Computed values

| crystal | space group | functional | volume per atom [A^3/atom] |
|---|---|---|---|
| monoclinic Co4 Pd4 W1 | Cm | DFT-PBEsol | 12.9 |